Calculated properties

1. GaTiTaO6 (space group #102), pressure: 7.5 GPa: PET-OMAD-S (machine-learned potential) average volume per atom 10.3 A^3/atom
2. SnBiSbSe4 (space group #160), ε_[0001] = -1%, uniaxial: r2SCAN avg. transverse strain εT 0.307 %
3. PdNi (space group #221): PBEsol (remark: doubtful) net magnetization 0.52 μB/atom
4. K3P (space group #194), cell parameters taken from K3As: LDA shear modulus (VRH average) 6.30 GPa, aggregate Young's modulus Y (VRH) 16.40 GPa, second-order elastic constant C11 23.44 GPa, second-order elastic constant C12 13.90 GPa, second-order elastic constant C13 4.09 GPa
5. ordered PbS0.5Se0.5, atomically thin sheet: RPBE formation energy per atom -0.53 eV per atom
6. SnCO4 (space group #9): RPBE (remark: doubtful: it relaxed to a cell whose proportions differ from the given one's by over 8%) conduction-band effective mass 0.69 m_0
7. AlH3 (space group R-3c): r2SCAN (remark: without LO-TO splitting) highest phonon wavenumber at q = 0 (without LO–TO splitting) 2072 cm⁻¹
8. FeNi2 (space group #139): SevenNet-l3i5 (machine-learned potential) second-order elastic constant C44 115.6 GPa
9. tetragonal BaWO4: PET-OMAD-S (machine-learned potential) average volume per atom 16.5 A^3/atom
10. MnNi2Si (space group #225): r2SCAN average volume per atom 11.4 A^3/atom
11. ordered Hf0.5Zr0.5Cl4 (space group #3): SevenNet-0+D3(BJ) (machine-learned potential) (remark: without LO-TO splitting) highest phonon wavenumber at q = 0 (without LO–TO splitting) 360 cm⁻¹
12. ScGa2Al3N6 (space group #156): r2SCAN calculated energy gap 3.17 eV
13. WNb3Mo2C3 (space group #156): r2SCAN ρ_calc 9.608 g/cm3, average nearest-neighbor distance ⟨dNN⟩ 2.151 Å, unit-cell parameter a 3.100 Å, cell parameter along the c axis 14.34 Å, average of the 3 shortest interatomic distances from the W site 2.130 Å
14. Co2Pd3Si10 (space group I4/mmm): MACE-MPA-0 (machine-learned potential) (remark: without LO-TO splitting) highest phonon wavenumber at q = 0 (without LO–TO splitting) 353 cm⁻¹
15. LaHg2 (space group P6/mmm), -1% biaxial strain in the (0001) plane: revPBE electronic DOS in a window of about ±0.2 eV centered on the Fermi energy 0.800 states/eV per atom, mean Fermi speed 4.803 10⁵ m/s
16. eta carbide (Fe2C), +3% biaxial strain parallel to (100), zero out-of-plane strain: LDA electronic DOS in a window of about ±0.2 eV centered on the Fermi energy 0.788 states/eV per atom, spin polarization near the Fermi level -58.54 %, largest single-site spin moment (m_max) 1.848 μB
17. SrV3O6 (space group R3m): PBE+U net magnetization 0.50 μB/atom
18. delta′-Ti2N (space group I41/amd), -0.75% biaxial strain in the (001) plane: PBE electronic DOS in a window of about ±0.2 eV centered on the Fermi energy 0.425 states/eV per atom, E_strain 2.044 meV per atom, ⟨σ∥⟩ (tension positive) -3.485 GPa
19. YIn2AlN4 (space group #139), pressure: 4 GPa: PBE calculated energy gap 0.28 eV
20. ordered AlP0.5As0.25Sb0.25 (space group #38): PET-OMat-S (machine-learned potential) (remark: without LO-TO splitting) highest phonon wavenumber at q = 0 (without LO–TO splitting) 400 cm⁻¹
21. GeSi5 (space group I-4m2), at 2 GPa: PBEsol unit-cell parameter a 3.842 Å, cell parameter along the c axis 16.27 Å, ρ_calc 2.946 g/cm3, average nearest-neighbor distance ⟨dNN⟩ 2.346 Å, smallest first-neighbour distance of germanium 2.371 Å, longest Ge bond length in the first coordination shell 2.371 Å
22. NaLaHf2O6 (space group #123): MACE-MPA-0 (machine-learned potential) (remark: without LO-TO splitting) highest phonon wavenumber at q = 0 (without LO–TO splitting) 789 cm⁻¹
23. Cd3ZnS4 (space group P-43m): r2SCAN average volume per atom 23.8 A^3/atom
24. 3R delafossite YCuO2, ε_[0001] = +1%, uniaxial: PBE0 calculated minimum direct band gap 4.994 eV
25. Ba2Bi2Te5 (space group #164): r²SCAN+rVV10 electronic DOS in a window of about ±0.2 eV centered on the Fermi energy 1.085 states/eV per atom
26. NbVN2 (space group Pmm2), +1.6% biaxial strain in the (001) plane: SevenNet-l3i5 (machine-learned potential) E_strain 8.304 meV per atom, ⟨σ∥⟩ (tension positive) 8.053 GPa
27. TiSi (space group #65): PBE min. optical phonon freq. at Γ (imag. as negative) 135.3 cm⁻¹
28. ordered Sn0.5Ge0.5N (space group #46), -1.5% (001) biaxial strain: LDA mh* (harmonic average over directions) 0.612 m_0
29. AlB4N5 (space group Cm), at 4 GPa: GFN1-xTB (tight binding) average volume per atom 9.2 A^3/atom
30. Ti2NbN3 (space group #164), +2.4% (0001) biaxial strain: PBEsol unit-cell parameter a 3.080 Å, cell parameter along the c axis 7.285 Å, ρ_calc 6.399 g/cm3, average nearest-neighbor distance ⟨dNN⟩ 2.139 Å, smallest first-neighbour distance of nitrogen 2.124 Å, longest N bond length in the first coordination shell 2.194 Å
31. SiHfCN (space group #123): RPBE formation energy per atom -0.23 eV per atom
32. SrZrO3 (space group Pnma): PBE0@PBE calculated energy gap 6.37 eV